First-principles data

Compound & Case & Method & Remark & Result \\
\hline
α-Ga$_2$O$_3$:Nb (R-3c) with 1.56% of Ga replaced by Nb (6.5 × 10^20 cm^-3) & neutral dopants on a regular lattice, r2SCAN cell of the dopant-free crystal & r²SCAN & the same calculation in HSE06 missed its lab check; dopant states pin the Fermi level, so the carrier count is an estimate & spin-orbit correction to the optical effective mass m*$_{opt}$ in a rigid-band model of the pristine host at equal electron density 0.0 % \\
step Si$_3$H$_8$* → SiH$_3$SiH$_2$SiH$_2$* + H* on Si-precovered CsCl-type RuSi(110) (Ru/Si termination, 14.4 Si nm⁻²) & periodic surface cell of 0.97 square nanometres & harmonic transition-state theory on rev-vdW-DF2 & this method missed its lab check on clean surfaces' barriers & log₁₀ of the forward rate constant k$_f$ (s⁻¹) at 200 °C 5.4; log₁₀ of the forward rate constant k$_f$ (s⁻¹) at 300 °C 6.6; log₁₀ of the forward rate constant k$_f$ (s⁻¹) at 400 °C 7.4; log10 γ at 300 °C, γ = reaction probability per gas-surface collision -5.8 \\